DFT results

Within r2SCAN, CuFe₂IO₆ (R3) (remark: doubtful) is found to have a mean electron mass of 3.76 electron masses. Within AM05, CrAl₄ (Im-3m) (remark: doubtful: the gap is so narrow that the bands may be crossed or inverted) is found to have a calculated band gap of 0.14 eV. Within vdW-DF3-opt2, Sr₂IrCd (Cm) is found to have a volume of 34.2 Å³ per atom. Within HSE06, ScZn₃GaO₆ (R3m) is found to have a mean electron mass of 0.34 electron masses.